Simulation summary

## AuIr2Ta2 (P4/mbm)
optB88-vdW results
near-Fermi-level density of states (DOS, window half-width ≈ 0.4 eV): 0.607 states/eV per atom

## In4Pd5Sc (P4/mmm), neutral O(i) defect, 40-atom supercell
r²SCAN results
near-Fermi-level density of states (DOS, window half-width ≈ 0.4 eV): 0.358 states/eV per atom

## Mo3Ta3C4N2 (P2)
OFR2 results
near-Fermi-level density of states (DOS, window half-width ≈ 0.4 eV): 0.349 states/eV per atom

## VNb2ZrN4 (Pmm2)
AM05 results
near-Fermi-level density of states (DOS, window half-width ≈ 0.4 eV): 0.410 states/eV per atom

## InAg3 (P63/mmc), Sn(In) defect, 1 in every 6 substituted
r2SCAN+SOC results
near-Fermi-level density of states (DOS, window half-width ≈ 0.4 eV): 0.300 states/eV per atom

## Al4Cu5 (I4/mmm)
HSE12 results
near-Fermi-level density of states (DOS, window half-width ≈ 0.4 eV): 0.216 states/eV per atom

## Au4GeSb3 (Pm-3m)
v2-sregTM results
near-Fermi-level density of states (DOS, window half-width ≈ 0.4 eV): 0.446 states/eV per atom

## Zn3Cu2Ni (P-3m1), Ag(Cu) defect (site 3 of 3), 1 in every 12 substituted
r²SCAN results
near-Fermi-level density of states (DOS, window half-width ≈ 0.4 eV): 0.338 states/eV per atom

## TaTi2C2N (P-3m1), neutral V(Ta) defect, 24-atom supercell
DFT-LDA results
near-Fermi-level density of states (DOS, window half-width ≈ 0.4 eV): 0.237 states/eV per atom

## BiNb<sub>3</sub> (Pm-3n), bismuth-site aluminum, on 1 of 8 sublattice sites
GGA-PBEsol results
near-Fermi-level density of states (DOS, window half-width ≈ 0.4 eV): 0.912 states/eV per atom

## SrGaSi (I41md), Ba substituting for Sr, 1 in 10
DFT-LDA results
near-Fermi-level density of states (DOS, window half-width ≈ 0.4 eV): 0.453 states/eV per atom

## CuGeAsS (R3m), Ga substituting for Ge, 1 in 13
r2SCAN+SOC results
near-Fermi-level density of states (DOS, window half-width ≈ 0.4 eV): 0.148 states/eV per atom

## Al2Pt3Sc (P63/mmc)
DFT-LDA results
near-Fermi-level density of states (DOS, window half-width ≈ 0.4 eV): 0.307 states/eV per atom

## Ni3RhSe8 (P-3m1), neutral Se(Ni) defect, 36-atom supercell
r2SCAN+rVV10 results
near-Fermi-level density of states (DOS, window half-width ≈ 0.4 eV): 0.377 states/eV per atom

## Mg2ScWO6 (R3), Sr substituting for Mg (site 2 of 2), 1 in 8
r²SCAN results
near-Fermi-level density of states (DOS, window half-width ≈ 0.4 eV): 0.540 states/eV per atom

## Nb5Ba2O9 (P4/mmm), La(Ba) defect, 1 in every 4 substituted
DFT-LDA results
near-Fermi-level density of states (DOS, window half-width ≈ 0.4 eV): 0.273 states/eV per atom

## Ta8V (I4/mmm), Sc substituting for Ta (14-fold site), 1 in 24
SG4 results
near-Fermi-level density of states (DOS, window half-width ≈ 0.4 eV): 1.399 states/eV per atom

## AlRh3La2Si4 (P-4m2), neutral V(Rh) defect (5-fold site), 30-atom supercell
rev-vdW-DF2 results
near-Fermi-level density of states (DOS, window half-width ≈ 0.4 eV): 0.513 states/eV per atom

## SnPtS3Te (Cm), As substituting for Te (site 1 of 2), 1 in 4
DFT-LDA results
near-Fermi-level density of states (DOS, window half-width ≈ 0.4 eV): 0.233 states/eV per atom

## NiV2TiSi2 (R-3m), neutral v(Ti) defect, 24-atom supercell
SG4 results
near-Fermi-level density of states (DOS, window half-width ≈ 0.4 eV): 1.216 states/eV per atom

## TaSi2 (P3212), Cu substituting for Si, 1 in 18
WC results
near-Fermi-level density of states (DOS, window half-width ≈ 0.4 eV): 0.272 states/eV per atom

## Ca2MgZn4Al3 (P-4m2)
MS0 results
near-Fermi-level density of states (DOS, window half-width ≈ 0.4 eV): 0.407 states/eV per atom

## 4Hb-TaS2 (P63/mmc)
HSE12 results
near-Fermi-level density of states (DOS, window half-width ≈ 0.4 eV): 0.399 states/eV per atom

## Sc8C5 (C2/m)
HSE results
near-Fermi-level density of states (DOS, window half-width ≈ 0.4 eV): 0.324 states/eV per atom